First-principles data

Crystal; Space group; Theory; Formation energy [eV per atom]
monoclinic PtSnSe4; C2/m; vdW-DF2; -0.33